Simulation summary

Crystal & System & Method & Remark & Result \\
\hline
interstitial H at the coincidence interface of Al-terminated θ-CuAl2(001) with Ta-terminated WC-type TaN(0001) & one solute atom per 1.08 nm², matched at 3:15 surface cells, rotated by 15°, TaN strained by 0.1% and -3.7% & RPBE & not checked against measurements; an idealized interface, with no sites tried inside the TaN & segregation energy at the most stable site, relative to an interstitial site in bulk CuAl2 (negative = favourable) -0.31 eV \\
intermediate in the aqueous cleavage of the Ge-Si bond of Ge(OH)3-SiH3 (a cluster model of SiGe) by F⁻ with NH4⁺ & 3 further explicit waters, etchant at 1 mol/L, its parts already together, associative path; at this point: adduct & B3LYP-D4/C-PCM & - & Ge–Si distance to the leaving group 2.388 Å; d(Ge–F) of the new bond 2.067 Å; angle subtended at the central atom by the added group and the leaving group 83 degrees \\